Computed values

PBEsol run on HfZrO (space group P21/c) finished: near-Fermi-level density of states (DOS, window half-width ≈ 0.4 eV) = 0.433 states/eV per atom